Computed values

DFT-PBEsol gives Cu2In2Sn in P-3m1 (on the lattice of Rh2In2Sn) a c-axis resistivity scaling figure of merit (ρ_0λ) of 10.49 10⁻¹⁶ Ω m².
DFT-r2SCAN gives NbMo in Cmmm, #65 a bulk resistivity at room temperature of 5.3 μΩ-cm.
DFT-PBEsol predicts that TaNb2Cr2Mo in Cmmm, #65 ((010)-plane biaxial strain: +2.4%) has a lowest zone-centre optic mode frequency (negative when imaginary) of 55.76 cm-1.
rVV10 gives Pt3S2Se4 in P3m1, #156 an elastic stiffness constant C44 of 27.26 GPa and a Poisson's ratio (Voigt–Reuss–Hill average) of 0.248.
PET-OMAD-S (machine-learned potential) gives rock-salt HfN ([001]–[110] shear strain: +1.8%) a lowest zone-centre optic mode frequency (negative when imaginary) of 515.2 cm-1.
DFT-r2SCAN gives SrLaZn3In in P3m1 a calculated energy band gap of 0.00 eV.
DFT-r2SCAN gives hcp Fe in P63/mmc (remark: without LO-TO splitting) a top zone-centre optical mode of 338 cm-1.
r2SCAN+SOC gives BaPtZnGe2 in I-4m2, #119 an average volume per atom of 21.5 Å3/atom.
SevenNet-0+D3(BJ) (machine-learned potential) predicts that Na3ScP2O8 in C2/m, #12 has a modulus of rigidity (Hill average) of 40.06 GPa, a polycrystalline Young's modulus (Hill) of 102.0 GPa, a Poisson's ratio (Voigt–Reuss–Hill average) of 0.273, an aggregate compressional wave velocity V_P of 6.471 km s⁻¹, a transverse sound velocity v_t of the polycrystalline aggregate of 3.619 km s⁻¹ and a Debye temperature from elastic constants of 527.0 K.
r2SCAN-L predicts that ScCuSi in P63/mmc, #194 has a density of states within about 0.2 eV of the Fermi energy of 0.406 states/eV per atom.
DFT-r2SCAN gives MgCu4P2 in P42/mnm, #136 ((001)-plane biaxial strain: -1.6%) a strain component in the direction normal to (001) of 1.583 %.
DFT-r2SCAN gives SrZn2P in I-4m2 an E_form of -0.50 eV per atom.
DFT-PBEsol gives ordered In0.5Ga0.5N in I-42d, #122 an E_form of -0.30 eV per atom.
DFT-PBEsol gives ordered AlAs0.8Sb0.2 in R3m, #160 an average electron effective mass of 0.32 mₑ.
DFT-r2SCAN predicts that ScVO4 in P2/c, #13 (at a pressure of 3 GPa) has a static ε_r of 32.5.
r2SCAN+D3(BJ)-ATM predicts that Na3LiSr2O4 in Cm, #8 ((100)-plane biaxial strain: -2%) has a mean clamped-ion dielectric constant of 3.113 and a directionally averaged long-wavelength refractive index of 1.764.
PET-OMat-S+D3(BJ) (machine-learned potential) gives Rb2BaThS4 in P2/m, #10 an average volume per atom of 31.5 Å3/atom.
r2SCAN+D4 predicts that Be2Si2PBi3 in C2 has a directionally averaged hole effective mass (harmonic mean) of 0.150 mₑ.
DFT-PBEsol predicts that RhCuAl6 in Fm-3m has a lowest zone-centre optic mode frequency (negative when imaginary) of 76.40 cm-1.
SCAN+rVV10 predicts that AlGa3C2O2 in Fmm2, #42 has an average electron effective mass of 0.23 mₑ.
RPA@r2SCAN predicts that Ti3C2 in P-3m1 has an E_form of -0.77 eV per atom.
mBJ predicts that YBiO2F2 in P-4m2, #115 has a calculated energy band gap of 3.46 eV.
DFT-HSE06 predicts that CsInS2 in I-4m2 has a calculated energy band gap of 2.78 eV.
PET-OMat-S (machine-learned potential) gives BaPdAs in P-6m2, #187 (remark: without LO-TO splitting) a top zone-centre optical mode of 189 cm-1.